Calculated properties

## BF$_{3}$* → BF$_{2}$* + F* on Mo(321)
harmonic transition-state theory on RPBE//rev-vdW-DF2 results
log₁₀ of the forward rate constant k$_{f}$ (s⁻¹) at 200 °C: 8.6
log₁₀ of the forward rate constant k$_{f}$ (s⁻¹) at 300 °C: 9.3
log₁₀ of the forward rate constant k$_{f}$ (s⁻¹) at 400 °C: 9.9
base-10 logarithm of the per-site reverse rate constant in s⁻¹ at 300 °C and unit coverages: 4.1
log10 of the reactive sticking coefficient at 300 °C: -5.6

## the reaction Ru(CH3NC(CH3)NCH2)* → Ru* + CH3NC(CH3)NCH2* on Ru(10-11)
harmonic transition-state theory on r2SCAN+rVV10//rev-vdW-DF2 results
remark: the same calculation in rev-vdW-DF2 missed its lab check on barriers; an earlier saddle may be higher
log₁₀ of the forward rate constant k$_{f}$ (s⁻¹) at 200 °C: 7.5
log₁₀ of the forward rate constant k$_{f}$ (s⁻¹) at 300 °C: 8.3
log₁₀ of the forward rate constant k$_{f}$ (s⁻¹) at 400 °C: 8.9
base-10 logarithm of the per-site reverse rate constant in s⁻¹ at 300 °C and unit coverages: 4.5